Simulation summary

Task: estimate the hybrid DFT (HSE06) result for CuNiAl₁₂ (space group R-3) (uniaxial strain ∥ [11-20]: -1.5%).
Answer: DOS near E_F (about ±0.4 eV) 0.311 states/eV per atom

Q: What does DFT (r2SCAN) give for Sc₆In₂BN (space group P4/mmm)?
A: The elastic stiffness constant C44 is 78.37 GPa, the VRH Poisson's ratio is 0.174, the v_L (polycrystal) is 6.670 km s⁻¹, the polycrystalline transverse sound velocity is 4.190 km s⁻¹ and the Θ_D (elastic) is 513.7 K.

Q: What does HSE12s give for Ti₅Ta (space group P-62m) (uniaxial strain ∥ [0001]: -1.2%)?
A: The volume is 17.3 Å³/atom.

Q: What does TM give for Cr₇Ge (space group Pm-3)?
A: The reflectance at 589 nm is 67.56 %, the refractive index at 589 nm is 4.088, the imaginary part of the refractive index at 589 nm is 4.951, the refractive index at 193 nm is 1.163 and the imaginary part of the refractive index at 193 nm is 2.469.